First-principles data

Within r2SCAN, a pair made of a tin-on-zinc substitution and a silver-on-zinc substitution (Sn_Zn–Ag_Zn) in ZnO (defect charge of +1) (remark: such values missed their lab check, which had only other elements) is found to have a Zn 2p initial-state CLS (binding-energy scale, perfect-crystal reference) of one atom at a distance of 2.8 Å from the defect centre of 0.67 eV, a Zn 2p initial-state CLS (binding-energy scale, perfect-crystal reference) of one atom at a distance of 2.9 Å from the defect centre of 0.67 eV, a Zn 2p initial-state CLS (binding-energy scale, perfect-crystal reference) of one atom at a distance of 4.0 Å from the defect centre of 1.33 eV, an average change in zinc 2p binding energy from its perfect-crystal value for 2 atoms 4.2 Å from the defect center (initial-state approximation) of 0.08 eV and an average change in zinc 2p binding energy from its perfect-crystal value for 2 atoms 4.4 Å from the defect center (initial-state approximation) of 0.16 eV.